With DFT-HSE06, we obtain for ordered RbAl0.25Ga0.75Si0.5Ge0.5 (Imm2) ([001] axis strained uniaxially by +1.6%) a theoretical band gap of 0.6 eV.
In the lab, GaP (phase not stated) at ambient pressure shows a band gap of 2.26 eV (indirect, approximate). Calculations on GaP (P63/mmc) (at 2 GPa) with HSE12s yield a theoretical band gap of 0.0 eV.
Calculations on AgHg2InS4 (I-42m) (uniaxial strain ∥ [001]: +3%, transverse dimensions constant) with DFT-HSE06 yield a theoretical band gap of 0.9 eV.
When GaAs0.5Sb0.5 (alloy, F-43m) is measured, the band gap is 0.81 eV. Calculations on Ga2SbAs (Cm) with TPSSh yield a theoretical band gap of 0.4 eV.
Calculations on Ca2SiO4 (Fddd) with DFT (LDA) yield a theoretical band gap of 4.3 eV.
With r²SCAN+D4, we obtain for Ga3AlPSb3 (Cm) (+2% biaxial strain in the (010) plane, other dimensions held) a theoretical band gap of 0.3 eV.
Calculations on B6Sb5P (P31m) (+3% shear strain between [11-20] and [0001]) with DFT-r2SCAN yield a theoretical band gap of 0.9 eV.
Calculations on NbMo4 (R-3m) (cell parameters taken from VMo4) with WC yield a theoretical band gap of 0.0 eV.
Calculations on ScZrCoZn (P4mm) with LDA+SOC yield a theoretical band gap of 0.0 eV.
Calculations on In6NP2As3 (P3m1) (+2% biaxial strain in the (0001) plane) with LC-ωPBE yield a theoretical band gap of 4.0 eV.
Calculations on Au5AgGa (P4/mmm) with DFT-HSE06 yield a theoretical band gap of 0.0 eV.
Calculations on Ag2HgSnS3Se (Cm) (-1% uniaxial strain along [010]) with r²SCAN+SOC yield a theoretical band gap of 0.2 eV.
Calculations on RuPdAs (P4/nmm) with HISS yield a theoretical band gap of 0.0 eV.
Calculations on MoGeO2 (C2/m) (cell parameters taken from MoSnO2) with DFT-HSE06 yield a theoretical band gap of 0.0 eV.
Measurements on TiN (phase not stated) find a band gap of 0 eV (metallic, no gap). With r²SCAN+rVV10, we obtain for TiN (P-6m2) a theoretical band gap of 0.0 eV.
In the lab, TiO2 (I41/amd) shows a band gap of 3.2 eV (anatase). With HISS, we obtain for anatase TiO2 (I41/amd) a theoretical band gap of 4.4 eV.
Calculations on PdAuCu2 (R3m) with HISS yield a theoretical band gap of 0.0 eV.
Calculations on AlP2 (P6/mmm) with DFT-r2SCAN yield a theoretical band gap of 0.0 eV.
Experimentally, ZnSnO3 (R3c) has a band gap of 3.4 eV. Calculations on LN-type ZnSnO3 with DFT-HSE06 yield a theoretical band gap of 3.1 eV.
With DFT-r2SCAN, we obtain for ZnScGaSe3Te (P1) a theoretical band gap of 1.9 eV.
With TASK, we obtain for Li5NBr2 (Immm) a theoretical band gap of 4.2 eV.
With DFT-HSE06, we obtain for Sc2HfAg (P4/mmm) a theoretical band gap of 0.0 eV.
With DSH, we obtain for Al5PAsSb3 (Imm2) (at 3 GPa) a theoretical band gap of 1.7 eV.
As measured, ZnS (6H, P63mc) at ambient pressure has a band gap of 3.84 eV. Calculations on 6H-ZnS (P63mc) (at 4.5 GPa) with DFT-PBEsol yield a theoretical band gap of 2.3 eV.
With GW (G0W0 from PBE), we obtain for B2PSb (P-4m2) a theoretical band gap of 1.1 eV.
Calculations on Li2SrTiO4 (I-42m) with BEEF-vdW yield a theoretical band gap of 4.7 eV.
Calculations on YZr3 (Pmm2) with rev-vdW-DF2 yield a theoretical band gap of 0.0 eV.
With DFT-HSE06, we obtain for Ag2AlAsS4 (P1) a theoretical band gap of 1.9 eV.
Calculations on GeSi2 (C2/m) with HLE17 yield a theoretical band gap of 1.4 eV.
Calculations on Sc2Co3Ga (R-3m) (at 5 GPa) with optPBE-vdW yield a theoretical band gap of 0.0 eV.
Measurements on CuSeO3 (phase not stated) at ambient pressure find a band gap of 3.9 eV. Calculations on CuSeO3 (P-1) (at 4 gigapascals) with HSE03 (remark: not the ground state) yield a theoretical band gap of 2.8 eV.
With DFT-HSE06, we obtain for Mg3RhAg2 (P4/mmm) a theoretical band gap of 0.0 eV.